Computed values

Crystal	Symmetry	Method	Minimum atomic pair distance r_min [Å]
Cs2Zn2STe2	C2/m	hybrid DFT (HSE06)	2.303
In3GaPAs3	Cm	hybrid DFT (HSE06)	2.405